DFT results

[r2SCAN+D3(BJ)] 1T-ZrTe2 (space group P-3m1): lattice parameter a = 3.983 Å, c = 6.706 Å, crystal density = 6.243 g/cc, avg. NN distance r_NN = 2.902 Å, shortest bond length from Zr to its first coordination sphere = 2.902 Å, longest Zr bond length in the first coordination shell = 2.902 Å [experiment: a = 3.95, c = 6.63 Å (octahedral, metal-rich sample), density = 6.38 g/cm³]
[DFT-r2SCAN] Hf2VNiSi4 (space group Pmm2): average volume per atom = 14.7 A^3/atom
[DFT-r2SCAN] WAlO4 (space group C2/m): calculated band gap = 1.40 eV
[rev-vdW-DF2] HfSn2S4Se2 (space group C2/m): formation energy per atom = -0.77 eV/atom